| formula | space group | system | theory | maximum atomic displacement in the host lattice [Å] |
|---|---|---|---|---|
| InP | #119 | neutral Li interstitial (Li_i), 32-atom supercell at +2% (001) epitaxial strain | PBEsol | 0.095 |
| GeSi11 | #25 | neutral O interstitial (O_i), calculated in a cell of 24 atoms | PBE | 0.455 |